Calculated properties

| crystal | symmetry | system | method | remark | result |
|---|---|---|---|---|---|
| trigonal ordered TiReS3.5Se0.5 | P3m1 | at 2 GPa | LDA | - | near-Fermi-level density of states (DOS, window half-width ≈ 0.4 eV) 0.648 states/eV per atom; maximum local spin moment 0.001 μB |
| orthorhombic Fe3Ir2PdNi6 | Pmm2 | - | HSE06 | - | near-Fermi-level density of states (DOS, window half-width ≈ 0.4 eV) 0.270 states/eV per atom; near-EF spin polarization 7.11 %; maximum local spin moment 3.567 μB |
| trigonal PbSi5C3Ge3 | P3m1 | - | r²SCAN | - | near-Fermi-level density of states (DOS, window half-width ≈ 0.4 eV) 0.184 states/eV per atom |
| hexagonal Zr3PtPdNiAl3 | P-62m | - | LAK | - | near-Fermi-level density of states (DOS, window half-width ≈ 0.4 eV) 0.402 states/eV per atom |
| tetragonal ordered Fe2Ga0.5Al2.5 | P4/mmm | NSP calculation | optB86b-vdW | - | near-Fermi-level density of states (DOS, window half-width ≈ 0.4 eV) 0.923 states/eV per atom |
| TaWMo2Se8 | Imm2 | - | vdW-DF-cx | - | near-Fermi-level density of states (DOS, window half-width ≈ 0.4 eV) 0.276 states/eV per atom |
| monoclinic HfZrB | P21/m | P21/m ordering, 54% unlike pairs | PBEsol | - | near-Fermi-level density of states (DOS, window half-width ≈ 0.4 eV) 0.626 states/eV per atom; energy relative to the P2/m ordering 2.119 meV per atom |
| trigonal Pb7Si2C3 | P3m1 | - | LAK | - | near-Fermi-level density of states (DOS, window half-width ≈ 0.4 eV) 0.406 states/eV per atom |
| trigonal Ge3Si4C5 | P3m1 | - | PBEsol | - | near-Fermi-level density of states (DOS, window half-width ≈ 0.4 eV) 0.190 states/eV per atom |
| tetragonal Pb3Zn3S2Te4 | P4mm | - | WC | - | near-Fermi-level density of states (DOS, window half-width ≈ 0.4 eV) 0.325 states/eV per atom |
| monoclinic Lu2Br5 | P21/m | uniaxially strained by +1.5% along [010] | HSE06+D3(BJ) | doubtful: the average over energy may be far from the value at the Fermi level itself, and can even change the other way | near-Fermi-level density of states (DOS, window half-width ≈ 0.4 eV) 0.348 states/eV per atom |
| tetragonal Pd6CoSi7 | P4/mmm | at the lattice parameters of Ni6CoSi7 | PBEsol | - | near-Fermi-level density of states (DOS, window half-width ≈ 0.4 eV) 0.294 states/eV per atom |
| rhombohedral Zr2WTi2C5 | R-3m | at 8 GPa | r²SCAN+D3(BJ)-ATM+SOC | - | near-Fermi-level density of states (DOS, window half-width ≈ 0.4 eV) 0.226 states/eV per atom |
| monoclinic CrTa4NbGe6 | P2/m | - | LDA | - | near-Fermi-level density of states (DOS, window half-width ≈ 0.4 eV) 0.675 states/eV per atom; near-EF spin polarization 9.80 %; maximum local spin moment 2.683 μB |
| tetragonal SnMoO4 | I41md | - | revTPSS | - | near-Fermi-level density of states (DOS, window half-width ≈ 0.4 eV) 0.192 states/eV per atom; near-EF spin polarization 74.53 %; maximum local spin moment 1.747 μB |
| cubic MgCr5Te8 | F-43m | - | r²SCAN | - | near-Fermi-level density of states (DOS, window half-width ≈ 0.4 eV) 0.244 states/eV per atom; near-EF spin polarization 90.44 %; maximum local spin moment 3.506 μB |
| hcp Si | P63/mmc | - | rev-vdW-DF2 | - | near-Fermi-level density of states (DOS, window half-width ≈ 0.4 eV) 0.423 states/eV per atom; energy relative to the Pm-3m phase 201.0 meV per atom |
| trigonal Cd6Se5Te | P-3m1 | - | PBEsol | - | near-Fermi-level density of states (DOS, window half-width ≈ 0.4 eV) 0.242 states/eV per atom |
| Zr12AlGaO2 | R-3 | +0.5% biaxial strain in the (0001) plane | PBEsol | - | near-Fermi-level density of states (DOS, window half-width ≈ 0.4 eV) 0.914 states/eV per atom; energy difference ΔE with respect to the unstrained lattice 0.490 meV per atom; mean biaxial stress (tension positive) 0.959 GPa |
| rhombohedral Sc5Hf3As8 | R-3m | - | AM05 | - | near-Fermi-level density of states (DOS, window half-width ≈ 0.4 eV) 0.337 states/eV per atom |
| Y2Pt | Pnma | +2% biaxial strain in the (100) plane, other dimensions held | PBEsol | - | near-Fermi-level density of states (DOS, window half-width ≈ 0.4 eV) 0.942 states/eV per atom; energy difference ΔE with respect to the unstrained lattice 9.403 meV per atom; mean biaxial stress (tension positive) 3.273 GPa |
| BaSr2RuSb2O6 | P3m1 | - | LDA | - | near-Fermi-level density of states (DOS, window half-width ≈ 0.4 eV) 0.357 states/eV per atom |
| orthorhombic ZrPt6Ag | Amm2 | - | r²SCAN | - | near-Fermi-level density of states (DOS, window half-width ≈ 0.4 eV) 0.751 states/eV per atom; energy relative to the P4/mmm ordering 10.02 meV per atom |
| trigonal W2MoSiC4 | P3m1 | -1% (0001) biaxial strain | HISS | - | near-Fermi-level density of states (DOS, window half-width ≈ 0.4 eV) 0.363 states/eV per atom |